At the r²SCAN level, Hg substituting for Al in In2GaAl2As5 (space group I-4m2) (1 in 6) shows a unit-cell edge length a of 4.149 Å, a cell parameter along the c axis of 29.39 Å, an average distance from the dopant site to its 4 nearest neighbors of 2.632 Å and a relative change in mean atomic volume of 1.353 %.
According to SOGGA, NaMn3O6(010) surface (space group C2/m, no. 12) (4.2 Å thick layer) has an IP of 5.12 eV.
According to r²SCAN, NiSeS(001) surface (space group P2_13, no. 198) (5.7 Å thick layer) has a mean nearest-neighbour distance of 2.276 Å, a z_max − z_min of the slab's atomic positions of 4.495 Å and a minimum nearest-neighbour distance of 2.259 Å.
At the rMS-RPBEl level, the Mg_In^0 defect in Mg4Pd3In (space group P4/mmm, no. 123) (32 atoms per supercell) shows an average DOS within approximately ±0.4 eV of the Fermi level of 0.342 states/eV per atom.
At the WC level, Pb2CdS3(100) surface (space group Immm, no. 71) (8.0 Å thick layer) shows an IP of 4.68 eV.
According to r²SCAN, the V_N^0 defect (site 3 of 3) in In6N5As (space group Cm, no. 8) (36-atom supercell, referenced to the pure elements) has a defect formation enthalpy ΔHf of 1.00 eV.
According to r²SCAN+rVV10, Mn3Si4 (space group I4/mmm, no. 139) has an average DOS within approximately ±0.2 eV of the Fermi level of 0.388 states/eV per atom, a spin polarisation near the Fermi level of -71.94 % and a largest single-site spin moment (m_max) of 0.881 μB.
At the AM05 level, the C_i^0 defect in YPt2B2C (space group I4/mmm, no. 139) (30 atoms per supercell) shows an average DOS within approximately ±0.4 eV of the Fermi level of 0.274 states/eV per atom.
According to PET-OMAD-S+D3(BJ) (machine-learned potential), GeTe2(110) surface (space group I-42d, no. 122) (12.3 Å thick layer) has an E_surf of 0.48 J/m².
According to rVV10, InSbS (space group C2/m) has an average electron effective mass of 0.15 mₑ.
At the r²SCAN+D3(BJ)-ATM level, Mg2IrAl3(10-10) surface (space group P6_3/mmc, no. 194) (9.1 Å thick layer) shows an average DOS within approximately ±0.2 eV of the Fermi level of 0.394 states/eV per atom.
At the HSE level, the (11-20) surface of GaAl4N2As3 (space group R3m) (3.7 Å film) (remark: doubtful: it includes the strain energy of another functional's geometry) shows an E_surf of 0.11 J/m².
According to r²SCAN, the Br_i^0 defect in Rb2TiBr6 (space group Fm-3m, no. 225) (36 atoms per supercell) (remark: doubtful) has a total spin moment ms of the cell of 0.000 μB and a largest single-site spin moment (m_max) of 0.000 μB.
According to GGA-PBEsol, Ga5PAs3Sb(11-20) surface (space group R3m, no. 160) (8.1 Å thick layer) has an E_surf of 0.61 J/m².
At the BEEF-vdW level, Ag4Zn2Ga5 (space group C2/m, no. 12) shows an average DOS within approximately ±0.4 eV of the Fermi level of 0.311 states/eV per atom.
According to AM05, the V_La^0 defect in BaCaLa (space group P4/nmm, no. 129) (24 atoms per supercell) has an average DOS within approximately ±0.4 eV of the Fermi level of 1.344 states/eV per atom.